Cs₂PtHgBr₆ (I4/mmm), (1 0 0)-oriented surface, 15.6-Å-thick slab by HSE06 -> calculated E_gap 2.11 eV
CrGaB₂O₆ (R-3) by WC -> largest atomic spin magnetic moment 2.696 μB
InGa₂Al₂Sb₅ (Cm) by HSE06 -> a 14.61 Å, lattice parameter b 4.406 Å, unit-cell parameter c 10.79 Å, crystallographic density Dx 5.037 g/cm3, average distance from each atom to its closest neighbor 2.677 Å, cell angle beta (conventional cell) 119.5 °
PdGa₄Al (I4/mcm) by HISS -> compression modulus 95 GPa
In2Sb4Te9 (Cm), sheet, 1 layer by HSE06+D3 -> calculated E_gap 0.90 eV
IrCo, thin film exposing the (010) face, t_film ≈ 8 Å, surface ∥ parent {0001}_hex, Ni replacing the outermost Co by HSE06 -> calculated E_gap 0.00 eV
ScGe₂Sb₃Te₈ (Cm), 2D sheet, 1-layer slab by HSE12 (remark: doubtful) -> E_vac − E_CBM 4.41 eV
Sc₂Zr₃C₄ (C2/m), (0 0 1)-oriented surface, 14.1-Å-thick slab by r²SCAN -> electronic density of states near the Fermi level (within about 0.2 eV) 0.454 states/eV per atom
HfSnO₄ (Cmmm), neutral O self-interstitial, 48-atom cell, chemical potentials of the pure elements by PBEsol -> formation enthalpy 1.65 eV
TbAl₂ (Fd-3m) by r²SCAN-L -> electronic density of states near the Fermi level (within about 0.4 eV) 1.687 states/eV per atom, spin polarization ratio near the Fermi energy -69.89 %, largest atomic spin magnetic moment 5.739 μB
In₃Te (Pnma), (0 0 1)-oriented surface, 6.5-Å-thick slab by HSE06 -> electronic density of states near the Fermi level (within about 0.2 eV) 0.313 states/eV per atom
Cs₃KAg₂As₂ (Pm) by HSE06 -> calculated E_gap 1.52 eV
SrSnS2 (Cm), Ba substituting for Sr, 25% Ba by PBEsol -> calculated widest DOS gap near the Fermi level EF 0.348 eV, calculated gap between the highest occupied and lowest unoccupied levels 0.348 eV
BeHg₂Te₃ (P3m1) by r²SCAN0 (remark: doubtful) -> calculated widest DOS gap near the Fermi level EF 1.269 eV
TiS2I2, sheet by r²SCAN -> ionization potential (IP) 6.12 eV
K₂IrO₄ (C2/m), (0 0 1)-oriented surface, 5.8-Å-thick slab by LDA -> electronic density of states near the Fermi level (within about 0.2 eV) 0.669 states/eV per atom
Al₅P₃AsSb (R3m), N atom occupying an As lattice site, 1/4 substitution by optPBE-vdW -> calculated gap between the highest occupied and lowest unoccupied levels 0.000 eV
NbMoS₂Se₂ (P-6m2), neutral antisite S on the Mo sublattice, 24-atom supercell by r²SCAN+rVV10 (remark: doubtful: the cells may differ in a second way, such as a distortion that only some of them made, so their differences needn't come from the stated change) -> electronic density of states near the Fermi level (within about 0.4 eV) 0.506 states/eV per atom
InAlPSb (P2₁/m), (0 0 1)-oriented surface, 9.7-Å-thick slab by r²SCAN -> workfunction 4.38 eV
HfCo6Ga5 (Cmmm), (010) surface, 6.1 Å film by HISS -> calculated E_gap 0.00 eV
SrCaI4 (P2/m), sheet, 1 layer by GLLB-SC -> calculated E_gap 6.97 eV
LaIrRhO₆ (P312) by HSE06 (remark: not the ground state; doubtful: it includes the strain energy of another functional's geometry) -> LaIr₂O₆–LaRh₂O₆ mixing energy (P-31m endmembers as reference) -47.13 meV per atom
LaGaBi2 (P6/mmm), Ge substituting for Bi (next to 4 Bi and 4 La), 1 in 24 by HSE06 -> electronic density of states near the Fermi level (within about 0.4 eV) 0.254 states/eV per atom
Hf₂CSe (R3m) by PBEsol -> electronic density of states near the Fermi level (within about 0.2 eV) 0.121 states/eV per atom, G_VRH 126.8 GPa, Young's modulus E in the Hill approximation 306.3 GPa, C11 322.4 GPa, C12 80.12 GPa, C13 108.3 GPa
Pt₂Pd₃Zn₂ (C2/m), (1 0 0)-oriented surface, 8.7-Å-thick slab by MACE-MPA-0 (machine-learned potential) -> surface energy per unit area 1.54 J/m2
BaAg2BiAs (P4/nmm) by r²SCAN (remark: doubtful) -> electronic density of states near the Fermi level (within about 0.2 eV) 0.294 states/eV per atom
CoPd4Al5 (P4/mmm) by HSE06 -> electronic density of states near the Fermi level (within about 0.2 eV) 0.262 states/eV per atom, spin polarization ratio near the Fermi energy -10.91 %, largest atomic spin magnetic moment 1.469 μB
Cu₂SnBr₆, neutral Br vacancy defect in a sheet, 36-atom supercell by r²SCAN -> ionization potential (IP) 5.84 eV
Cs₂SnZn₂Te₄ (C2/m), (0 1 0)-oriented surface, 4.5-Å-thick slab by vdW-DF3-opt1 -> ionization potential (IP) 4.38 eV
RbHgBr3 (C2/m), (110) surface, 8.3 Å film by HSE06 -> ionization potential (IP) 7.47 eV
Sc₃CuO (Cmcm), (1 1 0)-oriented surface, 9.4-Å-thick slab by HISS (remark: doubtful: it includes the strain energy of another functional's geometry) -> surface energy per unit area 1.46 J/m2
La₅PdCu₂ (Fmmm), Zn atom occupying a Pd lattice site, 1/4 substitution by PET-OMAD-S (machine-learned potential) -> substitutional energy 1.07 eV